Sb₂O₅ (space group C2/c) was studied in r2SCAN, where its elastic constant C46 equals -31.9 GPa.

Within r2SCAN, LaY₂MgAu₄ (space group R3̄m) is found to have a Fermi-level DOS projected onto La 5d orbitals (per eV per La atom) of 1.00, a Fermi-level DOS projected onto La 4f orbitals (per eV per La atom) of 0.13, a Fermi-level DOS projected onto Y 4d orbitals (per eV per Y atom) of 1.00 and a Fermi-level DOS projected onto Au 5d orbitals (per eV per Au atom) of 0.078.

Within HSE06, Mg₅O(OH)₈ (space group P3̄m1) is found to have a calculated band gap of 5.83 eV.

SrAu₂Al (space group Pnma) was studied in r2SCAN, where its R(450 nm) equals 59 %, its R(550 nm) equals 62 %, its R(633 nm) equals 63 % and its R(650 nm) equals 63 %.

Y₃Ga₂Al₇ (space group Cmmm) was studied in r2SCAN, where its electronic density of states at the Fermi level N(EF) equals 0.30 per eV per atom.

CrFeB₂ (space group Pmc2₁) was studied in r2SCAN, where its closest B–B contact distance equals 1.79 Å, its first-neighbor distance r(Cr–B) equals 2.16 Å and its first-neighbor distance r(Fe–B) equals 2.16 Å.

Within r2SCAN, Sc4GeC2As (space group P-6m2) is found to have a bulk modulus K of 113 GPa.

Mg₈Pt₂Ag (space group C2/m) was studied in r2SCAN, where its R(450 nm) equals 79 %, its R(550 nm) equals 78 %, its R(633 nm) equals 79 % and its R(650 nm) equals 79 %.

Cr3AsN (space group I4/mcm) was studied in r2SCAN, where its number of 3d electrons per chromium atom in filled states equals 4.9, its occupied Cr 3d band centre relative to EF equals -2.19 eV, its number of 4s electrons per arsenic atom in filled states equals 1.5, its occupied As 4s band centre relative to EF equals -12.33 eV, its number of 4p electrons per arsenic atom in filled states equals 3.7 and its occupied As 4p band centre relative to EF equals -4.54 eV.

Within r2SCAN+rVV10, C4H12N2NiO6S2 (space group P21/c) is found to have a Ni quadrupolar coupling magnitude of 41.0 MHz, a position of the highest-frequency peak in the nickel NQR spectrum of 20.5 MHz, a principal component of the electric field gradient at the sulfur site of -3.25 ×10²¹ V/m², a quadrupole asymmetry parameter for sulfur of 0.67, a S quadrupolar coupling magnitude of 5.45 MHz and a position of the highest-frequency peak in the sulfur NQR spectrum of 2.92 MHz.

The 99Ru Mössbauer spectrum of Hf₂TaRu₅B₂ (space group P4/mbm) was studied in r2SCAN, where its ⟨δ⟩ relative to Ru metal equals -0.14 mm/s.

Within r2SCAN, Ti₂Au₈Zn (space group C2/m) is found to have a ρλ product along the least favorable axis of 25.1 ×10⁻¹⁶ Ω m².

Within r2SCAN, Sc2AgGa3 (space group P3m1) is found to have a Fermi-level DOS projected onto Sc 3d orbitals (per eV per Sc atom) of 0.41, a Fermi-level DOS projected onto Ag 4d orbitals (per eV per Ag atom) of 0.039, a Fermi-level DOS projected onto Ga 4s orbitals (per eV per Ga atom) of 0.017 and a Fermi-level DOS projected onto Ga 4p orbitals (per eV per Ga atom) of 0.11.

Within r2SCAN, Y4Rh2Pd (space group I-42d) is found to have a Fermi-level DOS projected onto Y 4d orbitals (per eV per Y atom) of 0.33, a Fermi-level DOS projected onto Rh 4d orbitals (per eV per Rh atom) of 0.12 and a Fermi-level DOS projected onto Pd 4d orbitals (per eV per Pd atom) of 0.063.

Within r2SCAN, YMn4Al8 (space group I4/mmm) is found to have a Fermi-level DOS projected onto Y 4d orbitals (per eV per Y atom) of 0.29, a Fermi-level DOS projected onto Mn 3d orbitals (per eV per Mn atom) of 0.51 and a Fermi-level DOS projected onto Al 3p orbitals (per eV per Al atom) of 0.12.

Within r2SCAN, Y₂MgTiN (space group P4/mmm) is found to have a net spin moment of 0.00 μB/atom.